DFT results

| Crystal | System | Functional | Remark | Weight of the assigned motion in the band [%] |
|---|---|---|---|---|
| α-cristobalite SiO2(101) with 4.9 single silanols per nm² | band of the Hf-O stretch of O bonded to Ge and Hf (mixed with the skeletal bend at Ge bonded to four O; one mode per cell) at the reacting site after the step Ge-O-H* + Hf(NMe2)4 → Ge-O-Hf(NMe2)3* + HNMe2 (earlier: GeCl4 binds at O-H and loses Cl as HCl, then H2O replaces the grafted group's Cl with OH, releasing HCl (three times)), 1.6 nm² cell | r2SCAN+rVV10 | the product may have lower forms; less sure, as it couples to atoms that were held | 49 |